When orthorhombic P₂Se₅ (space group Fdd2) is calculated with optB88-vdW, the me* is 0.83 m0.

We ran PET-OMAD-S (machine-learned potential) on orthorhombic Al₃CuRu₂ (space group Cmmm) (5 GPa) (remark: without LO-TO splitting) and found that its highest Γ-point phonon frequency is 408 cm⁻¹.

We ran optPBE-vdW on orthorhombic FeNiPt₂ (space group Cmmm) and found that its mean atomic volume is 14 Å³ per atom.

We ran rev-vdW-DF2 on HfTa2W3 (space group P-3m1) (on the lattice of TiTa2W3) and found that its density of states within about 0.2 eV of the Fermi energy is 0.942 states/eV per atom.